{"formula": "amorphous ZrO2", "case": "Os on Zr's site, mean over sites", "xc": "HSE", "remark": "this method missed its lab check; a learned potential made the glass", "E_vert(0→+1) referenced to the valence band maximum [eV]": 1.65, "vertical trap depth below the conduction band edge for q = 0 → +1 [eV]": 3.55, "E_vert(0→-1) referenced to the valence band maximum [eV]": 4.26, "vertical trap depth below the conduction band edge for q = 0 → -1 [eV]": 0.94, "E_vert(-1→0) referenced to the valence band maximum [eV]": 2.24, "vertical trap depth below the conduction band edge for q = -1 → 0 [eV]": 2.97}
{"formula": "amorphous HfSiO4", "case": "As on O's site, mean over sites", "xc": "HSE", "remark": "this method missed its lab check; a learned potential made the glass", "E_vert(+1→0) referenced to the valence band maximum [eV]": 5.24, "vertical trap depth below the conduction band edge for q = +1 → 0 [eV]": 0.72, "E_vert(0→+1) referenced to the valence band maximum [eV]": 1.62, "vertical trap depth below the conduction band edge for q = 0 → +1 [eV]": 4.32, "E_vert(0→-1) referenced to the valence band maximum [eV]": 5.09, "vertical trap depth below the conduction band edge for q = 0 → -1 [eV]": 0.85}
{"formula": "amorphous O₀.₅₇₁₄In₀.₁₄₂₉Ga₀.₁₄₂₉Zn₀.₁₄₂₉", "case": "point defect Pd_{In}, site-averaged", "xc": "HSE", "remark": "this method missed its lab check; a learned potential made the glass; often inside a band", "E_vert(0→+1) referenced to the valence band maximum [eV]": -0.04, "vertical trap depth below the conduction band edge for q = 0 → +1 [eV]": 2.75, "E_vert(0→-1) referenced to the valence band maximum [eV]": 3.14, "vertical trap depth below the conduction band edge for q = 0 → -1 [eV]": -0.45}